First-principles data

[MACE-MPA-0 (machine-learned potential)] IrRhAl2 (space group P4/mmm): bulk modulus = 230 GPa
[DFT-PBEsol] GaInN2 (space group P-4m2, tetragonal): bulk modulus = 158 GPa
[DFT (LDA)] rock-salt CsF: bulk modulus = 34 GPa; vs expt.: bulk modulus 23.5 GPa (rock-salt)
[DFT-PBEsol] LiGa (space group Fd-3m, cubic): bulk modulus = 48 GPa
[PET-OMAD-S (machine-learned potential)] AgMo (space group P4/nmm, tetragonal): bulk modulus = 164 GPa
[PET-OMat-S (machine-learned potential)] HfZn3 (space group Fm-3m): bulk modulus = 95 GPa
[DFT-PBEsol] B2NAs (space group P-4m2, tetragonal), (001) biaxial strain, ε = -2%: bulk modulus = 232 GPa
[PET-OMAD-S (machine-learned potential)] BeMgZnTe3 (space group P3m1, trigonal): bulk modulus = 45 GPa